DFT results

A 2D sheet of Sn₃PbS₂Se₂ (in-plane ε_xx = ε_yy = +1.5%) was studied in SevenNet-l3i5 (machine-learned potential), where its elastic strain energy equals 2.655 meV atom⁻¹ and its average in-plane stress (tensile positive) equals 0.587 N/m.
Within r²SCAN, Na₂Si₂O₅ in Ccc2 (biaxially strained by -0.5% in the (001) plane) is found to have an elastic strain energy of 0.408 meV atom⁻¹ and an average in-plane stress (σ_xx + σ_yy)/2 (tensile > 0) of -0.871 GPa.
Within r²SCAN, Sr₂PdO₃ in Immm (biaxially strained by +1.2% in the (001) plane) is found to have an elastic strain energy of 2.918 meV atom⁻¹ and an average in-plane stress (σ_xx + σ_yy)/2 (tensile > 0) of 2.727 GPa.
cubic LaAlO3 in Pm-3m (+2% biaxial strain in the (111) plane) was studied in PET-OMAD-S (machine-learned potential), where its elastic strain energy equals 12.05 meV atom⁻¹ and its average in-plane stress (σ_xx + σ_yy)/2 (tensile > 0) equals 8.509 GPa.
β-GaAlO₃ (biaxially strained by -3% in the (001) plane) was studied in PET-MAD-S 1.6 (machine-learned potential), where its elastic strain energy equals 22.81 meV atom⁻¹ and its average in-plane stress (σ_xx + σ_yy)/2 (tensile > 0) equals -12.30 GPa.
Within MACE-MPA-0 (machine-learned potential), Ti₂Ni₂GeSi₃ in Pm (uniaxial [100] strain of -2%) is found to have an elastic strain energy of 2.089 meV atom⁻¹ and an applied uniaxial stress (σ > 0 for tension) of -2.346 GPa.
Within GFN1-xTB (tight binding), anatase TiO₂ ((110) biaxial strain, ε_∥ = +1%, ε_⊥ = 0) is found to have an elastic strain energy of 1.822 meV atom⁻¹ and an average in-plane stress (σ_xx + σ_yy)/2 (tensile > 0) of 2.797 GPa.
Within PET-OMat-S (machine-learned potential), a sheet of SnGeSSe (-1% uniaxial strain along a shortest lattice vector) is found to have an elastic strain energy of 0.280 meV atom⁻¹ and a σ_2D (uniaxial, tensile positive) of -0.391 N/m.
Within PET-MAD-S 1.6 (machine-learned potential), a 2D sheet of InSbTe₃ (+2% uniaxial strain along the shortest lattice vector) is found to have an elastic strain energy of -0.519 meV atom⁻¹ and a σ_2D (uniaxial, tensile positive) of 0.099 N/m.
Within LDA, W₂MoSi₄Ge₂ in C2 (biaxially strained by -1.2% in the (001) plane) is found to have an elastic strain energy of 5.221 meV atom⁻¹ and an average in-plane stress (σ_xx + σ_yy)/2 (tensile > 0) of -5.216 GPa.
LiScCoH₅ in P4/nmm (biaxially strained by +3% in the (001) plane) was studied in PBE, where its elastic strain energy equals 5.844 meV atom⁻¹ and its average in-plane stress (σ_xx + σ_yy)/2 (tensile > 0) equals 3.827 GPa.
Within MACE-MPA-0 (machine-learned potential), NiMn in R3̄m (biaxially strained by +3% in the (0001) plane) is found to have an elastic strain energy of 9.570 meV atom⁻¹ and an average in-plane stress (σ_xx + σ_yy)/2 (tensile > 0) of 3.991 GPa.